DFT results

crystal & symmetry & system & functional & result \\
\hline
Hf2Ti2SnS10 & C2/m & sheet, 2 layers & r2SCAN+D3(BJ) & average nearest-neighbor distance ⟨d$_{NN}$⟩ 2.464 Å; thickness between the outermost atoms 8.805 Å; mean spacing of neighbouring layers 5.842 Å \\
HfNb$_{4}$N$_{5}$ & I4/m, #87 & (100)-oriented surface, d$_{slab}$ = 14.1 Å & DFT (r2SCAN) & average nearest-neighbor distance ⟨d$_{NN}$⟩ 2.133 Å; slab thickness between the outermost nuclei 13.41 Å; shortest interatomic distance d$_{min}$ 2.046 Å \\
CaTl$_{2}$I$_{4}$ & C2/m, #12 & (100)-oriented surface, d$_{slab}$ = 13.0 Å & DFT-PBEsol & average nearest-neighbor distance ⟨d$_{NN}$⟩ 3.160 Å; slab thickness between the outermost nuclei 10.61 Å; shortest interatomic distance d$_{min}$ 3.038 Å \\
WPt2 & Cmcm & (001) surface, 6.8 Å film & DFT (r2SCAN) & average nearest-neighbor distance ⟨d$_{NN}$⟩ 2.678 Å; slab thickness between the outermost nuclei 4.523 Å; shortest interatomic distance d$_{min}$ 2.650 Å \\
NbAu$_{4}$Ag & P4/mmm, #123 & (110)-oriented surface, d$_{slab}$ = 6.1 Å & DFT (r2SCAN) & average nearest-neighbor distance ⟨d$_{NN}$⟩ 2.821 Å; slab thickness between the outermost nuclei 4.188 Å; shortest interatomic distance d$_{min}$ 2.736 Å \\
Lu$_{2}$Te$_{3}$ (lutetium(III) telluride) & Fddd, #70 & (001)-oriented surface, d$_{slab}$ = 18.9 Å & hybrid DFT (HSE06) & average nearest-neighbor distance ⟨d$_{NN}$⟩ 2.976 Å; slab thickness between the outermost nuclei 17.30 Å; shortest interatomic distance d$_{min}$ 2.894 Å \\
CrRh & P4/mmm, #123 & (110)-oriented surface, d$_{slab}$ = 11.1 Å & DFT (r2SCAN) & average nearest-neighbor distance ⟨d$_{NN}$⟩ 2.608 Å; slab thickness between the outermost nuclei 10.29 Å; shortest interatomic distance d$_{min}$ 2.605 Å \\
TiWP$_{2}$ & P-3m1, #164 & (10-10)-oriented surface, d$_{slab}$ = 11.0 Å & DFT (r2SCAN) & average nearest-neighbor distance ⟨d$_{NN}$⟩ 2.433 Å; slab thickness between the outermost nuclei 10.47 Å; shortest interatomic distance d$_{min}$ 2.343 Å \\